DFT results

Mn₃Pd [R3̄m, #166], (101̄4) surface plane by DFT-r2SCAN → surface energy 1.6 J m⁻²
Co2Rh [P-3m1], (01-12) surface by r2SCAN+rVV10 → surface energy 2.6 J m⁻²
MgAl₂Se₄ [Pm, #6], (111) surface plane by DFT-r2SCAN → surface energy 0.3 J m⁻²
S [R3̄, #148], (145̄0) surface plane by r2SCAN+rVV10 → surface energy 0.2 J m⁻²